First-principles data

YPt5 (space group Cm) by DFT (PBEsol) → V/N 17 Å³ per atom
rhombohedral In$_4$TlI$_5$ (space group R$\bar{3}$m) by DFT (r2SCAN) → V/N 43 Å³ per atom